Li2HgSiS2Se2 [C2, no. 5] by r2SCAN => crystallographic density Dx 4.340 g/cc, mean nearest-neighbour (NN) spacing 2.300 Å, lattice parameter a 12.48 Å, unit-cell edge length b 5.637 Å, c-axis lattice parameter 5.620 Å, lattice angle β of the conventional cell 115.9 deg
Cu2ThBr6 [P-31m, no. 162] by r2SCAN+D3(BJ) => crystallographic density Dx 5.597 g/cc, mean nearest-neighbour (NN) spacing 2.705 Å, lattice parameter a 6.680 Å, c-axis lattice parameter 6.438 Å, mean bond length between the Cu site and its 6 nearest neighbours 2.688 Å
Lu5YO9 [P31m, no. 157] by HSE06 => crystallographic density Dx 9.504 g/cc, mean nearest-neighbour (NN) spacing 2.224 Å, lattice parameter a 6.214 Å, c-axis lattice parameter 5.788 Å, average distance from the Lu site to the atoms in its nearest-neighbour shell 2.293 Å
YbCo2 [Fd-3m, no. 227], (001) in-plane biaxial strain of +2% by PBEsol => crystallographic density Dx 11.08 g/cc, mean nearest-neighbour (NN) spacing 2.600 Å, distance from ytterbium to the closest atom in its first coordination shell 2.857 Å, maximum distance from Yb to its first-shell neighbors 3.049 Å, out-of-plane strain ε⊥ for the (001) orientation -2.448 %
LaCuS2 [R-3m, no. 166] by r2SCAN => crystallographic density Dx 3.750 g/cc, mean nearest-neighbour (NN) spacing 2.309 Å, lattice parameter a 4.416 Å, c-axis lattice parameter 20.97 Å, mean bond length between the Cu site and its 2 nearest neighbours 2.111 Å [lab value: LaCuS2 (monoclinic, P21/c): density = 5.29 g/cm³ (single crystal, directly measured density)]
ZrAuCuZn [F-43m, no. 216] by r2SCAN => crystallographic density Dx 10.61 g/cc, mean nearest-neighbour (NN) spacing 2.767 Å, lattice parameter a 6.391 Å, mean bond length between the Zr site and its 8 nearest neighbours 2.767 Å
CSi3 [C2/m, no. 12] by r2SCAN => crystallographic density Dx 2.658 g/cc, mean nearest-neighbour (NN) spacing 1.962 Å, lattice parameter a 11.61 Å, unit-cell edge length b 3.423 Å, c-axis lattice parameter 6.154 Å, lattice angle β of the conventional cell 100.4 deg
TiVW2 [Cmmm] by r2SCAN => crystallographic density Dx 12.66 g/cc, mean nearest-neighbour (NN) spacing 2.636 Å, lattice parameter a 3.125 Å, unit-cell edge length b 4.517 Å, c-axis lattice parameter 8.666 Å, mean bond length between the Ti site and its 14 nearest neighbours 2.926 Å
In2Ga2Al3As7 [R3m, no. 160] by r2SCAN => crystallographic density Dx 4.739 g/cc, mean nearest-neighbour (NN) spacing 2.477 Å, lattice parameter a 4.096 Å, c-axis lattice parameter 70.50 Å, mean bond length between the As site and its 4 nearest neighbours 2.513 Å
Au2In [I4/mmm, no. 139] by PBEsol (remark: doubtful) => crystallographic density Dx 15.05 g/cc
ZrSi3C4 [P-4m2, no. 115] by r2SCAN => crystallographic density Dx 3.949 g/cc, mean nearest-neighbour (NN) spacing 1.938 Å, lattice parameter a 3.192 Å, c-axis lattice parameter 9.225 Å, mean bond length between the Zr site and its 4 nearest neighbours 2.147 Å
lead tetrachloride [I-42m, no. 121] by HSE06+D3 => crystallographic density Dx 3.321 g/cc, mean nearest-neighbour (NN) spacing 2.378 Å, lattice parameter a 5.601 Å, c-axis lattice parameter 11.13 Å, mean bond length between the Pb site and its 4 nearest neighbours 2.378 Å